| Formula | Space group | Case | Method | Electronic DOS in a window of about ±0.2 eV centered on the Fermi energy [states/eV per atom] |
|---|---|---|---|---|
| ZrPt2SSe5 | P3m1 | +2.25% uniaxial strain along [0001], other dimensions held | MS-B86bl | 0.101 |
| hafnium indium aluminum carbide (Hf2InAlC) | No. 123 | - | DFT-LDA | 0.568 |